{"compound": "(10-10) face of α-quartz SiO2 carrying 7.6 vicinal silanol groups per nm²", "system": "etch step (*O)Si(OH)3 + H2O(g) + H2O(g) → *OH + H2O(g) + Si(OH)4(g) (H2O breaking the last Si-O back bond, with a second H2O as the proton's relay; once the site has reacted with 2 H2O), 1.31 nm² cell", "method": "HSE06-D3(BJ)//r2SCAN+rVV10", "calculated gap of the thin slab with its surface states (before the step) [eV]": 7.48, "highest occupied level of the slab (before the step, relative to vacuum) [eV]": -8.95, "lowest unoccupied level of the slab (before the step, relative to vacuum) [eV]": -1.46}
{"compound": "β-Si3N4(0001) (NH2: 6.0/nm², NH: 6.0/nm²)", "system": "reaction N-H* + N-Ti(NMe2)3* → (N)2Ti(NMe2)2* + HNMe2 (later ligand exchange; following N-H* + Ti(NMe2)4 → N-Ti(NMe2)3* + HNMe2; the grafted Ti is bonded to one NH of the surface), 1.50 nm² cell", "method": "HSE06-D3(BJ)//r2SCAN+rVV10", "remark": "may be largely strain", "calculated gap of the thin slab with its surface states (after the step, with any gaseous product gone) [eV]": 3.95, "highest occupied level of the slab (after the step, with any gaseous product gone, relative to vacuum) [eV]": -5.00, "lowest unoccupied level of the slab (after the step, with any gaseous product gone, relative to vacuum) [eV]": -1.05}
{"compound": "dimerized Si(100)-(2×1) with one terminal Si-Cl bond per dimer atom", "system": "etch step Cl(g) → Cl (on the site's own Si and its neighbour Si), with the surface's Si-Si (the named bond) parted (the first reaction of Cl• near the Si-Si dimer bond of (*Si)2(*SiCl)SiCl; doped with As; As in place of a subsurface Si, two bonds from the site), 1.18 nm² cell", "method": "HSE06-D3(BJ)//r2SCAN+rVV10", "remark": "for very heavy doping, and the dopant's effect is uncertain by about 0.1 eV; its k-points omit Γ, so the gap may be too wide", "calculated gap of the thin slab with its surface states (with the products adsorbed) [eV]": 1.83}
{"compound": "dimerized Ge(100)-(2×1) with one terminal Ge-Br bond per dimer atom", "system": "etch step H(g) → H (on the site's neighbour Ge), with the surface's Ge-Ge parted (the first reaction of H• near the Ge-Ge back bond of (*Ge)2(*GeBr)GeBr), 1.28 nm² cell", "method": "HSE06-D3(BJ)//r2SCAN+rVV10", "remark": "its k-points omit Γ, so the gap may be too wide; the saddle may be that of another motion", "calculated gap of the thin slab with its surface states (at the transition state) [eV]": 1.64}
{"compound": "Si0.5Ge0.5(100)-(2×1):F (one F per dimer atom)", "system": "etch step (*GeF)(*Si)2SiF + F2(g) → (*GeF)(*Si)SiF2 + *SiF (F2 breaking the Si-Si back bond), at the Si that starts bonded to F at 1.59, Si at 2.35, Si at 2.35 and Ge at 2.47 Å, whose 2.35 Å bond breaks, 1.22 nm² cell", "method": "HSE06-D3(BJ)//r2SCAN+rVV10", "remark": "its k-points omit Γ, so the gap may be too wide; one random arrangement of the alloy", "calculated gap of the thin slab with its surface states (before the step) [eV]": 1.82, "highest occupied level of the slab (before the step, relative to vacuum) [eV]": -7.38, "lowest unoccupied level of the slab (before the step, relative to vacuum) [eV]": -5.56, "calculated gap of the thin slab with its surface states (after the step, with any gaseous product gone) [eV]": 2.04, "highest occupied level of the slab (after the step, with any gaseous product gone, relative to vacuum) [eV]": -7.40, "lowest unoccupied level of the slab (after the step, with any gaseous product gone, relative to vacuum) [eV]": -5.36}
{"compound": "hydroxylated monoclinic HfO2(-111), with 2.3 terminal OH and 2.3 bridging OH per nm²", "system": "reaction O-H* + SiBr4 → O-SiBr3* + HBr (first ligand exchange), 1.31 nm² cell", "method": "HSE06-D3(BJ)//r2SCAN+rVV10", "calculated gap of the thin slab with its surface states (before the step) [eV]": 5.93, "highest occupied level of the slab (before the step, relative to vacuum) [eV]": -7.75, "lowest unoccupied level of the slab (before the step, relative to vacuum) [eV]": -1.82, "calculated gap of the thin slab with its surface states (at the transition state) [eV]": 4.53}
{"compound": "AlN(10-10) with each topmost Al capped by one NH2 and each topmost N by one H", "system": "etch step *NH + HCl(g) → Cl (held as an anion, near the surface but with no covalent bond to it) + *NH-H (HCl splitting its H-Cl bond), 0.93 nm² cell", "method": "HSE06-D3(BJ)//r2SCAN+rVV10", "calculated gap of the thin slab with its surface states (before the step) [eV]": 4.91, "highest occupied level of the slab (before the step, relative to vacuum) [eV]": -5.93, "lowest unoccupied level of the slab (before the step, relative to vacuum) [eV]": -1.01}
{"compound": "amorphous Ta2O5 with 4.7 OH per nm²", "system": "etch step *Ta + *OH + HI(g) → *Ta-I + H2O(g) (HI turning OH into H2O), at a site with one Ta that starts bonded to O at 1.86, O at 1.90, O at 1.93, O at 1.97, O at 2.16 and O at 2.17 Å, 1.27 nm² cell", "method": "HSE06-D3(BJ)//r2SCAN+rVV10", "remark": "one patch of a glass that a learned potential made; the surface is metastable, as it has a lower form", "calculated gap of the thin slab with its surface states (before the step) [eV]": 4.80, "highest occupied level of the slab (before the step, relative to vacuum) [eV]": -7.42, "lowest unoccupied level of the slab (before the step, relative to vacuum) [eV]": -2.62, "calculated gap of the thin slab with its surface states (after the step, with any gaseous product gone) [eV]": 3.92, "highest occupied level of the slab (after the step, with any gaseous product gone, relative to vacuum) [eV]": -7.21, "lowest unoccupied level of the slab (after the step, with any gaseous product gone, relative to vacuum) [eV]": -3.29}